{"formula": "FeTeSe", "sg": "P2/m", "xc": "HSE06 hybrid DFT", "theoretical widest gap near the Fermi level [eV]": 0.380, "theoretical gap between filled and empty levels [eV]": 0.380}
{"formula": "MnNi3Ga", "sg": "C2/c", "case": "(001) surface, 8.2 Å film", "xc": "PET-OMat-S (machine-learned potential)", "surface energy [J/m2]": 1.7}